DFT results

W(110) with half a monolayer of O adsorbed at three-fold hollows in a (2×1) pattern, surface W atom (bonded to O and 10 W, and to C of the adsorbate; 1.1 Å below the adsorbate-free surface's top heavy atom; one of 2 alike) beside the adsorbed product of the step AlMe3 → AlMe2* + Me*, adsorbed at an areal density of 0.88/nm² / RPBE ΔSCF on r2SCAN+rVV10 geometries (remark: its lab check passed, but had no case like this; the product may have lower forms) / core-level W 4f7/2 binding energy (from the Fermi level, calibrated to one measured line) 31.55 eV / core-level W 4f7/2 binding-energy shift (relative to the substrate's own line) 0.16 eV